magnesium hafnium fluoride MgHfF₆ (R-3, #148) | DFT-r2SCAN | nearest neighbours (Mg–F): 1.98 Å | nearest neighbours (Hf–F): 2.00 Å
sodium titanium oxide NaTi₈O₁₃ (P1, #1) | r²SCAN+U | nearest neighbours (Ti–O): 1.82 Å | nearest neighbours (Na–O): 2.51 Å
gadolinium gold germanide GdAuGe (P6₃mc, #186) | DFT-r2SCAN | nearest neighbours (Au–Ge): 2.61 Å | nearest neighbours (Gd–Ge): 3.02 Å
Ca8Sb4H2O (I4/mmm) | DFT-r2SCAN | nearest neighbours (Ca–H): 2.27 Å | nearest neighbours (Ca–O): 2.32 Å | nearest neighbours (Sb–H): 3.14 Å | nearest neighbours (Ca–Sb): 3.15 Å
thallium lead bromide Tl₂Pb₃Br₈ (C2/m, #12) | r²SCAN+rVV10 | nearest neighbours (Pb–Br): 2.95 Å | nearest neighbours (Tl–Br): 3.24 Å
La4AsP2Se (P2/m) | r²SCAN+rVV10 | nearest neighbours (La–P): 2.99 Å | nearest neighbours (La–As): 3.07 Å | nearest neighbours (La–Se): 3.09 Å
Ba3Fe2PtO9 (P-3m1) | r²SCAN+U | nearest neighbours (Fe–O): 1.94 Å | nearest neighbours (Pt–O): 1.97 Å | nearest neighbours (Ba–O): 2.85 Å
CsCmSiS₄ (Pnma, #62) | r²SCAN+rVV10 | nearest neighbours (Si–S): 2.10 Å | nearest neighbours (Cm–S): 2.80 Å | nearest neighbours (Cs–S): 3.41 Å
cesium zinc protactinium oxide Cs₃Zn₂PaO₆ (P-3m1, #164) | DFT-r2SCAN | nearest neighbours (Zn–O): 1.87 Å | nearest neighbours (Pa–O): 2.19 Å | nearest neighbours (Cs–O): 3.06 Å
Hf2Zn (I4/mcm) | DFT-r2SCAN | nearest neighbours (Zn–Zn): 2.41 Å | nearest neighbours (Hf–Zn): 2.90 Å
thallium cerium vanadium selenide Tl₃Ce₂VSe₆ (C2/m, #12) | r²SCAN+rVV10 | nearest neighbours (V–Se): 2.67 Å | nearest neighbours (Ce–Se): 2.92 Å | nearest neighbours (Tl–Se): 3.23 Å
terbium nickel carbide TbNiC₂ (Amm2, #38) | DFT-r2SCAN | nearest neighbours (C–C): 1.37 Å | nearest neighbours (Ni–C): 1.93 Å | nearest neighbours (Tb–C): 2.64 Å
Cs2InAmI6 (Fm-3m) | r²SCAN+rVV10 | nearest neighbours (Am–I): 3.10 Å | nearest neighbours (In–I): 3.12 Å | nearest neighbours (Cs–I): 4.40 Å
C₂₂H₃₂N₂O₁₁ (P1, #1) | r²SCAN+rVV10 | nearest neighbours (H–O): 0.97 Å | nearest neighbours (H–N): 1.03 Å | nearest neighbours (C–H): 1.08 Å | nearest neighbours (C–O): 1.22 Å | nearest neighbours (C–C): 1.39 Å
Ba2PtIn (Amm2) | DFT-r2SCAN | nearest neighbours (Pt–In): 2.71 Å | nearest neighbours (Ba–Pt): 3.27 Å | nearest neighbours (Ba–In): 3.47 Å
rubidium yttrium neptunium oxide Rb₄YNp₃O₁₂ (Im-3m, #229) | DFT-r2SCAN | nearest neighbours (Np–O): 2.01 Å | nearest neighbours (Y–O): 2.29 Å | nearest neighbours (Rb–O): 3.04 Å
barium indium selenide Ba₃In₂Se₆ (C2/c, #15) | r²SCAN+rVV10 | nearest neighbours (In–Se): 2.53 Å | nearest neighbours (Ba–Se): 3.25 Å
calcium arsenide Ca₃As₄ (Fdd2, #43) | r²SCAN+rVV10 | nearest neighbours (As–As): 2.46 Å | nearest neighbours (Ca–As): 2.99 Å
AgBClF₄ (P4/nmm, #129) | DFT-r2SCAN | nearest neighbours (B–F): 1.40 Å | nearest neighbours (Ag–F): 2.32 Å | nearest neighbours (Ag–Cl): 2.36 Å
Ce2UOs3 (R-3m) | DFT-r2SCAN | nearest neighbours (U–Os): 2.64 Å | nearest neighbours (Ce–Ce): 2.96 Å
Ca2NiH4 (C2/c) | DFT-r2SCAN | nearest neighbours (Ni–H): 1.57 Å | nearest neighbours (Ca–H): 2.34 Å
Ti2VGa3 (Immm) | DFT-r2SCAN | nearest neighbours (Ga–Ga): 2.62 Å | nearest neighbours (Ti–Ga): 2.65 Å | nearest neighbours (V–Ga): 2.65 Å
BaPo₆Sr₅ (C2/m, #12) | r²SCAN+rVV10 | nearest neighbours (Sr–Po): 3.37 Å | nearest neighbours (Ba–Po): 3.50 Å
TiTa₃Mo intermetallic (Cm, #8) | DFT-r2SCAN | nearest neighbours (Ta–Mo): 2.74 Å | nearest neighbours (Ti–Mo): 2.75 Å